compound, symmetry, functional, lowest optical phonon at the zone centre (negative if imaginary) [cm⁻¹]
GeSSe, "P3m1, trigonal", PBE+D3, 145.8
Co₃RuSi₈, "Cmmm, orthorhombic", GFN1-xTB (tight binding), -26.26